DFT results

With ωB97M-V//ωB97X-D3(BJ), we obtain for the gas-phase dissociative ionization e⁻ + AlH2Et → AlHEt⁺ + H + 2 e⁻ (remark: not checked against measurements) a thermochemical threshold energy at 0 K of 10.03 eV.

With r2SCAN+rVV10, we obtain for the surface obtained by adsorbing 3.4 HBr per nm² on the bare (101) face of anatase TiO2 (surface area of 1.16 nm² per cell) (remark: from a provisional projection) a mean ICOHP of the intact back bonds to Ti before the modification (surface O bonded to 1 H of the added atoms) of -5.92 eV and a mean ICOHP of the intact back bonds to Ti after the modification (surface O bonded to 1 H of the added atoms) of -3.81 eV.

Calculations on an O atom (bonded to 4 Zn; 3.21 Å from the defect) at an O vacancy holding one H (charge +1; as H on metal; the missing O was bonded to 1 In, 1 Ga and 2 Zn; nearest metals Ga at 1.9 Å, Zn at 2.0 Å, In at 2.5 Å, Zn at 2.6 Å and Zn at 3.3 Å) in non-crystalline In–Ga–Zn oxide with [In]:[Ga]:[Zn] = 1:1:4 with LAK on r2SCAN geometries (remark: such values missed their lab check; a learned potential made the glass) yield a quadrupole coupling C_Q of ¹⁷O of -2.37 MHz.

Calculations on one ruthenium atom incorporated on the tantalum sublattice of Al3Ta at 4.0 Å below the aluminum-terminated (110) face with r2SCAN+rVV10 on rescaled rev-vdW-DF2 geometries (remark: the same calculation in rev-vdW-DF2 missed its lab check on pure metals) yield a substitution energy (Ru taken from solid Ru, Ta returned to solid Ta) of 0.10 eV.

Calculations on a Hf substitutional on Si in 4H-SiC (Wyckoff 2a site with 4 C neighbours, mean distance 1.88 Å, chemical potentials set to the elemental phases) with rev-vdW-DF2 with HSE06 band edges (remark: not checked against measurements) yield a formation energy with Fermi level in mid gap of 1.83 eV and a most stable charge with Fermi level in mid gap of 0.00 e.

With DFT (r2SCAN), we obtain for Ce-doped polar orthorhombic ZrO2 (Pca2₁) with Ce on 12.5% of cation sites (single-domain (001) epitaxial film at -2% in-plane biaxial strain, single Zr28Ce4O64 SQS, 1 ∥ long axis, 3 ∥ polarization defined relative to the fluorite phase) (remark: not checked against measurements) an elastic constant C11 of 399 GPa, an elastic constant C22 of 386 GPa, an elastic constant C33 of 406 GPa, an elastic constant C23 of 152 GPa, an elastic constant C13 of 137 GPa and an elastic constant C12 of 181 GPa.

With DFT (r2SCAN), we obtain for an O atom (neighbours Ga at 1.80 Å (which has 4 O), Ga at 1.85 Å (4 O), In at 2.16 Å (6 O); 3.65 Å from the defect) at an O vacancy holding one H (charge +1; as H on metal; the missing O was bonded to 1 In, 1 Ga and 2 Zn; nearest metals Zn at 1.8 Å, In at 2.2 Å, Zn at 2.3 Å, Zn at 3.0 Å and Ga at 3.1 Å) in InGaZnO4 quenched into the amorphous state at 3 K ps⁻¹ (remark: not checked against measurements; a learned potential made the glass; without the cell's charged background, about 0.2 eV higher per unit of positive charge; with the core hole its sign may differ) an initial-state O 1s binding-energy shift (relative to its element's mean in the defect-free film) of -0.24 eV and an initial-state O 1s binding-energy shift (relative to the same atom without the defect) of -0.46 eV.

With DFT (r2SCAN), we obtain for the asymmetric Σ3 (11-1)/(-1-15) tilt boundary about [1-10] in rock-salt-structured HfN (remark: not checked against measurements) a work of separation of 2.83 J/m².

With TASK on r2SCAN+rVV10 geometries, we obtain for a short-circuited metal-ferroelectric-metal capacitor of P4mm PbTiO3(001) with RuO2-terminated SrRuO3(001) as the metal (17 cation planes thick, ending in PbO, cubic perovskite SrRuO3 strained to fit the film, abrupt single-domain model, with Sr in place of all the outermost cations at its top interface, polarized toward the top interface) (remark: not checked against measurements; carriers spilled into the film in r2SCAN+rVV10, so barriers and fields reflect a pinned band edge, not the interface; a band edge is near the Fermi level in r2SCAN+rVV10, so carriers may spill into the film in the reference capacitor) a shift of the top interface's electron barrier from the stoichiometric interface's of -0.39 eV.

With ωB97X-D3(BJ), we obtain for gaseous TiCl4(NCMe)⁺ (doublet, cation of: (acetonitrile)tetrachlorotitanium) a largest Cl-Ti-N angle of 150 degrees.

Calculations on a vacancy of Al at the 180° domain wall on (11-20) in wurtzite AlN (the armchair inversion boundary, charge -3, one defect per 107 Å² of wall) with LDA on r2SCAN+rVV10 geometries (remark: not checked against measurements; uncorrected for its images' field, which can attract the wall) yield a binding energy to the wall (positive if they attract) of 0.442 eV and a size of its energy difference between the two domains of 0.000 eV.

Calculations on the reaction WF6 → WF6* (between the inhibitors) at a full inhibitor layer of aniline (bound by aniline → C6H6N* + ½ H2; 4.5 per nm²), less one molecule per cell, on bare TiN(100) slab (A = 1.78 nm² per cell) with rev-vdW-DF2//r2SCAN+rVV10 (remark: not checked against measurements) yield a reaction energy (from the separated reactants to the adsorbed products) of -1.92 eV.